DFT results

The reaction HCl(g) → Cl(surface) + 1/2 H2(g) on initially bare AlN(10-10), after adsorbing 4.3 Cl per nm² (0.93 nm² cell) was studied in rev-vdW-DF2//r²SCAN+rVV10 (remark: not checked against measurements; a rebuilt layer, which a real surface needn't reach), where its mean reaction energy (from zero up to this coverage) equals -1.01 eV. Within RPBE//r²SCAN+rVV10, the reaction OH(surface) + 1/2 F2(g) → F(surface) + 1/2 O2(g) + 1/2 H2(g) on rearranged OH-terminated amorphous SiO2 with 2.8 OH/nm² replaced by F (1.45 nm² cell) (remark: not checked against measurements; one patch of a glass that a learned potential made) is found to have a mean reaction energy (from zero up to this coverage) of -0.74 eV. Within rev-vdW-DF2//r²SCAN+rVV10, the reaction H(g) → H(surface) on initially bare NiSi(010), in the setting Pnma, whose b is the shortest axis, after adsorbing 21.3 H per nm² (1.13 nm² cell) (remark: not checked against measurements; a rebuilt layer, which a real surface needn't reach; the starting surface has a lower form) is found to have a mean reaction energy (from zero up to this coverage) of -2.59 eV. Within RPBE//r²SCAN+rVV10, the reaction HCl(g) → HCl(surface, split or whole) on rearranged form of amorphous Si3N4 with NH2 and NH, after adsorbing 5.2 HCl per nm² (1.16 nm² cell) (remark: not checked against measurements; a rebuilt layer, which a real surface needn't reach; its edge-sharing tetrahedra may be unusually reactive; one patch of a glass that a learned potential made) is found to have a mean reaction energy (from zero up to this coverage) of -1.04 eV and a mean reaction energy (from 3.4 per nm² up to this coverage) of -0.80 eV. The reaction H2O(g) → O(surface) + H2(g) on O-covered Al(100) at a coverage of 9.4 O atoms/nm², starting from the clean surface (1.27 nm² cell) was studied in r²SCAN+rVV10 (remark: this method missed its lab check; a rebuilt layer, which a real surface needn't reach), where its mean reaction energy (from zero up to this coverage) equals -2.46 eV. The reaction O(surface) + 2 HF(g) → 2 F(surface) + H2O(g) on (0001)-oriented fluorinated wurtzite ZnO with 5.6 × 10¹⁴ bridging F/cm², after replacement of 1.8 × 10¹⁴ O/cm² with 2 F per O atom (1.08 nm² cell) was studied in HSE06//r²SCAN+rVV10 (remark: not checked against measurements; a rebuilt layer, which a real surface needn't reach; the polar slab has an unscreened field), where its mean reaction energy (from zero up to this coverage) equals -1.61 eV and its mean reaction energy (from 0.9 per nm² up to this coverage) equals -1.51 eV. The reaction OH(surface) + HBr(g) → Br(surface) + H2O(g) on hydroxylated monoclinic HfO2 (001) slab, 7.6 bridging OH per nm², 1.9 OH per nm² replaced by Br (1.05 nm² cell) was studied in HSE06//r²SCAN+rVV10 (remark: not checked against measurements), where its mean reaction energy (from zero up to this coverage) equals -0.03 eV and its mean reaction energy (from 0.9 per nm² up to this coverage) equals 0.00 eV. The reaction 1/2 O2(g) → O(surface) on O-covered Cu(100) at a coverage of 11.8 O atoms/nm², starting from the clean surface (1.01 nm² cell) was studied in rev-vdW-DF2//r²SCAN+rVV10 (remark: r2SCAN+rVV10 missed its lab check; a rebuilt layer, which a real surface needn't reach), where its mean reaction energy (from zero up to this coverage) equals -1.54 eV and its mean reaction energy (from 7.9 per nm² up to this coverage) equals -1.01 eV. Within r²SCAN+rVV10, the reaction H(surface) + 1/2 Cl2(g) → Cl(surface) + 1/2 H2(g) on mixed H/Cl-terminated Si(110), made from the one-H-per-top-Si-atom surface by replacing 9.6 H per nm² with Cl (1.25 nm² cell) (remark: this method missed its lab check on metals) is found to have a mean reaction energy (from zero up to this coverage) of -1.59 eV. The reaction HBr(g) → HBr(surface, split or whole) on initially bare ZrO2(-111) (monoclinic phase) + 1.5 HBr/nm² adsorbed (1.33 nm² cell) was studied in RPBE//r²SCAN+rVV10 (remark: not checked against measurements), where its mean reaction energy (from zero up to this coverage) equals -1.22 eV and its mean reaction energy (from 0.8 per nm² up to this coverage) equals -1.21 eV. The reaction O(surface) + 2 HF(g) → 2 F(surface) + H2O(g) on fluorinated α-Al2O3 (0001) surface, bridging F density 15.3 nm⁻², following replacement of 1.5 O nm⁻² at 2 F per O (1.37 nm² cell) was studied in rev-vdW-DF2//r²SCAN+rVV10 (remark: not checked against measurements; a rebuilt layer, which a real surface needn't reach), where its mean reaction energy (from zero up to this coverage) equals -0.12 eV and its mean reaction energy (from 0.7 per nm² up to this coverage) equals -0.08 eV. Within HSE06//r²SCAN+rVV10, the reaction 1/2 Br2(g) → Br(surface) on initially bare Si0.5Ge0.5(100), with buckled dimers (p(2×2)), after adsorbing 3.3 Br per nm² (1.23 nm² cell) (remark: r2SCAN+rVV10 missed its lab check on metals; one random arrangement of the alloy) is found to have a mean reaction energy (from zero up to this coverage) of -2.07 eV and a mean reaction energy (from 1.6 per nm² up to this coverage) of -2.12 eV. The reaction 1/2 Cl2(g) → Cl(surface) on Cl-covered Mo(100) at a coverage of 7.6 Cl atoms/nm², starting from the clean surface (0.79 nm² cell) was studied in r²SCAN+rVV10 (remark: this method missed its lab check; r2SCAN+rVV10's magnetism here may be an artefact), where its mean reaction energy (from zero up to this coverage) equals -3.28 eV and its mean reaction energy (from 5.1 per nm² up to this coverage) equals -2.91 eV. The reaction O(surface) + Cl2(g) → 2 Cl(surface) + 1/2 O2(g) on initially bare rutile TiO2(110), after replacing 1.7 O per nm² by 2 Cl each (1.15 nm² cell) was studied in HSE06//r²SCAN+rVV10 (remark: not checked against measurements; a rebuilt layer, which a real surface needn't reach; sensitive to the slab's thickness), where its mean reaction energy (from zero up to this coverage) equals -0.29 eV. Within RPBE//r²SCAN+rVV10, the reaction 1/2 Br2(g) → Br(surface) on Br-covered Ag(100) at a coverage of 9.0 Br atoms/nm², starting from the clean surface (1.33 nm² cell) (remark: r2SCAN+rVV10 missed its lab check; a rebuilt layer, which a real surface needn't reach) is found to have a mean reaction energy (from zero up to this coverage) of -0.91 eV and a mean reaction energy (from 6.0 per nm² up to this coverage) of -0.35 eV. The reaction 1/2 S2(g) → S(surface) on S-covered RuAl(110) at a coverage of 1.0 S atoms/nm², starting from the clean surface (1.00 nm² cell) was studied in rev-vdW-DF2//r²SCAN+rVV10 (remark: r2SCAN+rVV10 missed its lab check; r2SCAN+rVV10's magnetism here may be an artefact), where its mean reaction energy (from zero up to this coverage) equals -2.89 eV.